Q: What does DFT-r2SCAN give for trigonal WVN2 [P3m1] (under +3.6% shear between [1-100] and [11-20])?
A: The density of states N(E) averaged over approximately E_F ± 0.2 eV is 0.636 states/eV per atom, the E_strained − E_unstrained is 3.356 meV atom⁻¹ and the stress in shear is 2.607 GPa.

Q: What does DFT-PBE give for pyrochlore silver tantalate?
A: The effective mass of electrons is 0.41 m_e.